Calculated properties

## gas-phase reaction Te(OMe)2 → Te(OMe) + OMe
PBE0-D3(BJ) results
remark: not checked against measurements
enthalpy of bond dissociation at 298 K: 217.6 kJ mol⁻¹
ΔrS(298 K, 1 bar): 167 J/(mol K)

## bixbyite indium oxide (space group Ia-3, cubic), vacancy–carbon defect pair (V<sub>O</sub>–C<sub>O</sub>), charge +1, spin 1/2, about C1 symmetry, nucleus: In with 5 O at 2.18 to 2.26 Å and 1 C at 2.21 Å, 2.21 Å from the atom with the most spin
hybrid DFT (HSE06) results
remark: this charge is never the stable one; the isotropic part lacks core polarization
A(¹¹⁵In) principal value (smallest in magnitude): -60.2 MHz
¹¹⁵In A-tensor principal component (middle in magnitude): -82.9 MHz
largest-magnitude principal component of the indium-115 hyperfine interaction: -84.4 MHz

## F_i at the asymmetric 70° GB (10 -6 -4 1)/(8 -6 -2 -9), hcp Ru, stability rank 2 (of 79 sites, from the most stable down) by ML interatomic potential, 0.99 solute atoms per nm² of area
DFT-PBEsol results
remark: not checked against measurements
segregation energy relative to the most stable bulk Ru site (negative = bound): -2.81 eV

## a-HfO<sub>2</sub> with a surface OH coverage of 6.7 per nm², dimethylbis(methylcyclopentadienyl)hafnium adsorbed on a full inhibitor layer of bis(dimethylamino)dimethylsilane (bound by SiMe2(NMe2)2 + H* → SiC4H12N* + C2H7N; 1.7 per nm²), less one molecule per cell,, 1.19 nm² surface unit cell, gas-phase pressure of 10 Pa
transition-state theory on r2SCAN+rVV10 results
remark: not checked against measurements; one patch of a glass that a learned potential made; with estimated vibrations
log10 of the equilibrium fractional coverage of the molecular (non-dissociated) precursor state at 250 °C, ignoring its reactions: -2.7

## interstitial F at the coincidence interface of tetragonal MoSi2(110) with β-Si3N4(0001), solute coverage 1 atom per 0.53 nm², 3:1 coincidence cell, 29.9° rotation, Si<sub>3</sub>N<sub>4</sub> strained 3.1% and 2.8%
DFT-PBEsol results
remark: the same calculation in r2SCAN missed its lab check; an idealized interface, with no sites tried inside the Si3N4; the fracture surfaces are metastable; includes a transfer of charge that parted faces wouldn't have
effect of solute on work of separation, per solute atom, Rice-Wang (positive = cohesion-enhancing, negative = embrittling), Si<sub>3</sub>N<sub>4</sub>-side fracture surface carrying the solute: -1.95 eV

## w-aluminum nitride, nitrogen vacancy (V<sub>N</sub>), charge +2, spin 1/2, about C3v symmetry, nucleus: N with 4 Al at 1.82 to 1.93 Å, 3.17 Å from the atom with the most spin, mean of 3 alike
hybrid DFT (HSE06) results
a<sub>iso</sub>(¹⁴N): 2.42 MHz
¹⁴N anisotropic hyperfine constant b (A∥ = a + 2b): 0.85 MHz
quadrupolar coupling constant C<sub>Q</sub> for nitrogen-14: 0.33 MHz
η<sub>EFG</sub>: 0.79
Voronoi atomic spin population ρ: 0.016 electrons
s-orbital spin population in the atom's PAW sphere: 0.001 electrons

## H-terminated Si(100)-(2×1), one H per surface dimer atom, ethanol adsorbed, 1.18 nm² surface unit cell, gas-phase pressure of 10 Pa
transition-state theory on optB88-vdW//r2SCAN+rVV10 results
remark: not checked against measurements
log10 of the equilibrium fractional coverage of the molecular (non-dissociated) precursor state at 250 °C, ignoring its reactions: -8.1

## Ga adatom defect in free-standing monolayer GaS
r2SCAN+rVV10 + SOC results
remark: such values missed their lab check
donor level (+/0) above E<sub>v</sub>: 2.14 eV
donor level (+/0) below E<sub>c</sub>: 0.67 eV
charge-state transition energy E(+1/0) on the absolute vacuum scale: -4.35 eV
acceptor level (0/−) above E<sub>v</sub>: 2.37 eV
acceptor level (0/−) below E<sub>c</sub>: 0.43 eV
charge-state transition energy E(0/-1) on the absolute vacuum scale: -4.12 eV

## CuAl (space group C2/m, monoclinic), (1 0 0) face, outer planes as cut: Al/Al/Cu/Cu at depths of 0.0/0.3/1.2/1.3 Å, axes: 12.1 × 4.1 × 6.9 Å
rev-vdW-DF2 results
remark: not checked against measurements
E<sub>vac</sub> − E<sub>F</sub>: 4.18 eV

## gaseous Ir(C2H4)(SiH3)2Cp
ωB97X-D3(BJ) results
electric dipole moment: 4.49 D

## Mo(CO)6 adsorbed on Mo(110) precovered with 9.1 CO per nm², 1.75 nm² cell
optB88-vdW//rev-vdW-DF2 results
remark: a rough estimate, and no saddle; the path's top lies elsewhere
energy cost of forcing the molecule through the layer, with respect to the gas: 0.07 eV

## bare GaN (10-10) slab subjected to +3.0% in-plane strain, neutral O atom on N's site, A = 1.40 nm² per surface cell
HSE06-D3(BJ)//r2SCAN+rVV10 results
remark: r2SCAN+rVV10 missed its lab check; its electronic state is in doubt; may include the trapping of the dopant's carrier
segregation energy from the sixth atomic layer to the top atomic layer, negative if favourable: -1.73 eV
segregation energy from the 6th to the 2nd atomic layer, negative if favorable: -0.47 eV
total-energy difference E<sub>3rd</sub> layer − E<sub>6th</sub> layer: -0.61 eV